First-principles data

* α-Tl(11-20) slab, 10.3 Å slab: WC computed bandgap energy 0.00 eV [experiment: bulk Tl (P63/mmc): band gap 0 eV (a metal, no gap)]
* CuO(101) slab in P4_2/mmc, no. 131, 7.7 Å slab: WC near-Fermi-level density of states (DOS, window half-width ≈ 0.2 eV) 0.711 states/eV per atom
* Li4NH in C2/c, no. 15, carbon replacing nitrogen, 1 of 4 replaced: r²SCAN+D3(BJ) total spin magnetic moment of the cell 1 μ_B, maximum site-projected spin moment 0.359 μ_B
* WMoSe2S2 in P3m1, no. 156: MACE-MPA-0+D3(BJ) (machine-learned potential) G_Hill 36.22 GPa, VRH Young's modulus 89.96 GPa, alloy formation enthalpy from the P-6m2 parent compounds WMoSe4 and WMoS4 13.88 meV/atom, polycrystalline Poisson's ratio ν (Hill average) 0.242